Calculated properties

C4H7BF2N2O2 (space group #14) by r²SCAN + SOC → valence-band spin splitting 0.00 meV, linear spin-splitting coefficient for holes 0.00 eV Å, conduction-electron spin splitting 0.00 meV, conduction-band spin-splitting coefficient α 0.00 eV Å